SrEu2Ag6Si6 (space group Fmmm) by PBEsol → average distance between Sr and its 16 nearest neighbours 3.309 Å